Calculated properties

In the lab, Cs2TlVF6 (Fm-3m) shows a density of 5.38 g/cm³ (elpasolite, powder). At the DFT-r2SCAN level, Cs2TlVF6 (space group Fm-3m) shows a calculated density of 5.37 g/cm^3, an E$_{hull}$ (compound itself excluded from the hull) of -7 meV atom⁻¹ and a cohesive energy of the solid of 4.32 eV atom⁻¹.